Simulation summary

[ωB97M-V/SMD//B3LYP-D4 with no outer waters] aqueous species TeF6²⁻, octahedrally coordinated, singlet spin state: minimum tellurium–fluorine Wiberg bond index = 0.40, max. WBI(Te–F) = 0.41